Computed values

chalcopyrite FeCuS2 | hybrid DFT (HSE06) | calculated energy band gap 1.58 eV; vs experiment: band gap = 0.53 eV (chalcopyrite, 298 K)
CuAgOS (P2_1/m) | DFT (r2SCAN) | Bader volume averaged over Ag sites 18.4 Å^3 | Bader volume averaged over Cu sites 9.7 Å^3 | Bader volume averaged over O sites 11.5 Å^3 | Bader volume averaged over S sites 21.0 Å^3
ZnAu3Mg5 (P6_3/mcm) | DFT (r2SCAN) | free-carrier plasma frequency 6.40 eV | rms electron group velocity at EF 10.6 ×10⁵ m/s | figure of merit ρ0λ 13.4 ×10⁻¹⁶ Ω m² | lowest Drude plasma frequency 6.36 eV | maximum plasma frequency 6.47 eV | ρ × λ (best axis) 12.9 ×10⁻¹⁶ Ω m²
GaSe2 (P-1) | r2SCAN+rVV10 | C44 17.1 GPa | C55 7.8 GPa | C66 18.6 GPa | C14 -3.3 GPa | C15 0.3 GPa | C16 0.3 GPa
LiCsSO4 (P2_1/c) | DFT (r2SCAN) | Li NQCC (absolute value) 0.040 MHz | maximum lithium nuclear quadrupole resonance (NQR) frequency 0.022 MHz | electric field gradient (EFG) Vzz at sulfur nuclei 0.186 ×10²¹ V/m² | η of the EFG at S 0.48 | S NQCC (absolute value) 0.313 MHz | maximum sulfur nuclear quadrupole resonance (NQR) frequency 0.162 MHz
NpNa3Cl6 (R-3) | r2SCAN+rVV10 | calculated energy band gap 1.92 eV
Rh14IrZn (Amm2) | DFT (r2SCAN) | electronic DOS at the Fermi energy 1.22 per eV per atom
C17H15N2O2 (Cc) | r2SCAN+rVV10 | shortest C–H distance 1.07 Å | shortest O–N distance 1.28 Å | shortest C–O distance 1.36 Å | C–C nearest-neighbor distance 1.37 Å | shortest C–N distance 1.38 Å
InTl4SbCl12 (P4/mmm) | r2SCAN+rVV10 | average electron effective mass 0.79 m_e
Pt5PdRh4 (P4/mmm) | DFT (r2SCAN) | E_form -0.03 eV/atom
BaSi2O2N2 (Cmc21) | DFT (r2SCAN) (remark: elastically unstable) | C11 234 GPa | C12 33.4 GPa | C13 53.7 GPa | C22 169 GPa | C23 53.0 GPa | C33 288 GPa
Ni2Mg3Ca2 (C2/m) | DFT (r2SCAN) | Bader volume averaged over Ca sites 15.8 Å^3 | Bader volume averaged over Mg sites 12.8 Å^3 | Bader volume averaged over Ni sites 40.0 Å^3